First-principles data

Formula  System  Method  Remark  Ga 1s binding energy shift in the initial-state approximation, relative to the Ga mean in the pristine film [eV]  Ga 1s binding energy shift in the initial-state approximation, relative to the same atom without the defect [eV]
amorphous Ga-Zn-O with Ga:Zn = 1:1  Ga atom (bonded to 5 O; 3.79 Å from the defect) at an O vacancy holding one H (charge -1; as H on metal; the missing O was bonded to 2 Ga and 2 Zn; nearest metals Ga at 1.3 Å, Zn at 1.8 Å, Zn at 2.1 Å, Zn at 3.2 Å and Zn at 3.4 Å)  r2SCAN  not checked against measurements; a learned potential made the glass; metals trap two of the electrons, and in HSE06 such forms are almost never as stable as charge +1; without the cell's charged background, about 0.2 eV higher per unit of positive charge; with the core hole its sign may differ  -0.49  -0.10
non-crystalline InGaZnO4  Ga atom (neighbours O at 1.79, 1.82, 1.94 and 2.06 Å; nearest metal Ga at 2.90 Å; 2.28 Å from the defect) at an O vacancy (charge +2; the missing O was bonded to 2 Ga and 1 Zn; nearest metals Zn at 1.6 Å, Ga at 2.3 Å, Ga at 2.3 Å, Ga at 2.6 Å and Ga at 3.2 Å)  r2SCAN  not checked against measurements; a learned potential made the glass; without the cell's charged background, about 0.2 eV higher per unit of positive charge; with the core hole its sign may differ  0.91  0.98
amorphous Ga2O3  Ga atom (bonded to 5 O; 2.62 Å from the defect) at interstitial H (charge -1; as a hydroxyl; nearest metals Ga at 2.6 Å, Ga at 2.6 Å, Ga at 2.8 Å, Ga at 2.8 Å and Ga at 2.9 Å)  r2SCAN  not checked against measurements; a learned potential made the glass; metals trap two of the electrons, and in HSE06 such forms are almost never as stable as charge +1; without the cell's charged background, about 0.2 eV higher per unit of positive charge; with the core hole its sign may differ  -0.04  0.11
amorphous In-Ga-O with In:Ga = 1:1  Ga atom (neighbours O at 1.84, 1.86, 1.87 and 1.89 Å; nearest metal Ga at 3.02 Å; 3.1 Å from the defect) at interstitial H (charge +1; as a hydroxyl; nearest metals In at 2.7 Å, Ga at 2.7 Å, In at 2.7 Å, Ga at 2.8 Å and In at 2.9 Å)  r2SCAN  not checked against measurements; a learned potential made the glass; includes a lasting rearrangement of the glass; without the cell's charged background, about 0.2 eV higher per unit of positive charge; with the core hole its sign may differ  0.34  0.32
amorphous In-Ga-Zn oxide (In:Ga:Zn = 1:2:1)  Ga atom (bonded to 4 O; 3.18 Å from the defect) at interstitial H (charge -1; as a hydroxyl; nearest metals Zn at 2.5 Å, Zn at 2.5 Å, Zn at 2.5 Å, Ga at 3.2 Å and Ga at 3.2 Å)  r2SCAN  not checked against measurements; a learned potential made the glass; metals trap two of the electrons, and in HSE06 such forms are almost never as stable as charge +1; includes a lasting rearrangement of the glass; without the cell's charged background, about 0.2 eV higher per unit of positive charge; with the core hole its sign may differ  0.16  0.18
amorphous In-Ga-Zn oxide (In:Ga:Zn = 1:3:6)  Ga atom (neighbours O at 1.78, 1.80 and 1.85 Å; H at 1.78 Å; nearest metal Zn at 3.04 Å; 1.78 Å from the defect) at an O vacancy holding one H (charge -1; as H on metal; the missing O was bonded to 1 Ga and 3 Zn; nearest metals Ga at 1.8 Å, Zn at 1.9 Å, Zn at 2.2 Å, Zn at 2.6 Å and Zn at 3.3 Å)  r2SCAN  not checked against measurements; a learned potential made the glass; metals trap two of the electrons, and in HSE06 such forms are almost never as stable as charge +1; without the cell's charged background, about 0.2 eV higher per unit of positive charge; with the core hole its sign may differ  0.70  0.81
amorphous oxide with a metal composition of In:Ga:Zn = 3:1:2  Ga atom (bonded to 4 O; 3.81 Å from the defect) at an O vacancy holding one H (charge -1; as H on metal; the missing O was bonded to 4 In; nearest metals In at 1.9 Å, In at 2.0 Å, In at 2.3 Å, In at 2.3 Å and Ga at 3.5 Å)  r2SCAN  not checked against measurements; a learned potential made the glass; metals trap two of the electrons, and in HSE06 such forms are almost never as stable as charge +1; without the cell's charged background, about 0.2 eV higher per unit of positive charge; with the core hole its sign may differ  0.18  -0.08
amorphous oxide with a metal composition of In:Ga:Zn = 1:3:2  Ga atom (bonded to 4 O; 3.56 Å from the defect) at an O vacancy holding one H (charge -1; as H on metal; the missing O was bonded to 1 In, 1 Ga and 1 Zn; nearest metals Zn at 1.5 Å, Ga at 1.6 Å, In at 2.4 Å, Ga at 3.1 Å and Zn at 3.3 Å)  r2SCAN  not checked against measurements; a learned potential made the glass; the structure isn't a minimum in HSE06; metals trap two of the electrons, and in HSE06 such forms are almost never as stable as charge +1; without the cell's charged background, about 0.2 eV higher per unit of positive charge; with the core hole its sign may differ  0.17  0.04
amorphous oxide with a metal composition of In:Ga:Zn = 2:1:1  Ga atom (bonded to 4 O; 2.43 Å from the defect) at interstitial H (charge +1; as a hydroxyl; nearest metals Zn at 2.3 Å, Ga at 2.4 Å, Zn at 2.9 Å, Zn at 3.0 Å and In at 3.0 Å)  r2SCAN  not checked against measurements; a learned potential made the glass; the structure isn't a minimum in HSE06; without the cell's charged background, about 0.2 eV higher per unit of positive charge; with the core hole its sign may differ  -0.14  0.06
amorphous oxide with a metal composition of In:Ga:Zn = 1:1:2  Ga atom (bonded to 4 O; 3.91 Å from the defect) at interstitial H (charge -1; as H on metal; nearest metals Zn at 1.7 Å, In at 1.9 Å, Ga at 2.9 Å, Zn at 3.4 Å and Zn at 3.5 Å)  r2SCAN  not checked against measurements; a learned potential made the glass; usually not the lowest form at this charge; without the cell's charged background, about 0.2 eV higher per unit of positive charge; with the core hole its sign may differ  0.70  0.12
amorphous Ga-Zn-O with Ga:Zn = 5:1  Ga atom (bonded to 5 O; 2.67 Å from the defect) at an O vacancy holding one H (charge -1; as H on metal; the missing O was bonded to 3 Ga; nearest metals Ga at 1.5 Å, Ga at 1.7 Å, Ga at 2.1 Å, Ga at 3.2 Å and Ga at 3.4 Å)  r2SCAN  not checked against measurements; a learned potential made the glass; metals trap two of the electrons, and in HSE06 such forms are almost never as stable as charge +1; without the cell's charged background, about 0.2 eV higher per unit of positive charge; with the core hole its sign may differ  -0.34  -0.22